Calculated properties

Compound  Case  Functional  Remark  Activation energy of non-dissociative desorption at 250 °C (Arrhenius) [eV]  lg(k$_{des}$/s⁻¹), molecular desorption, T = 150 °C  lg(k$_{des}$/s⁻¹), molecular desorption, T = 250 °C  lg(k$_{des}$/s⁻¹), molecular desorption, T = 350 °C
amorphous SiO$_{2}$ with 4.1 OH/nm²  HfCl4 adsorbed on a full inhibitor layer of tris(dimethylamino)(methyl)silane (bound by SiMe(NMe2)3 + H* → SiC5H15N2* + C2H7N; 1.4 per nm²), less one molecule per cell,, 1.45 nm² cell  transition-state theory on rev-vdW-DF2//r2SCAN+rVV10  not checked against measurements; one patch of a glass that a learned potential made; the slab has a lower form; with estimated vibrations  1.19  3.9  6.6  8.4